Cd2GeSe4 [No. 82] by r²SCAN+rVV10 → m_h (∥ ab) 0.69 mₑ, c-axis hole effective mass 0.79 mₑ
β-Ga2Se3 by r2SCAN → hole mass 9° off the c-axis 0.30 mₑ, hole effective mass along [010] 2.0 mₑ, hole effective mass at 9° from the normal to the bc plane 4.7 mₑ
SbO2F [No. 15] by r2SCAN → hole effective mass along [010] 6.1 mₑ, hole mass 3° off the c-axis 8.2 mₑ, hole effective mass at 3° from the normal to the bc plane 9.5 mₑ
Al2CuAc3O9 [No. 164] by r2SCAN → m_h (∥ ab) 1.2 mₑ, c-axis hole effective mass 3.4 mₑ